Calculated properties

PBE+D3 gives NaCl-type NU a spin moment of U of 0.97 μB. In experiments on NU (Fm-3m), the ordered moment is 0.75 μB (NaCl type, for U, extrapolated to 0 K, neutron diffraction).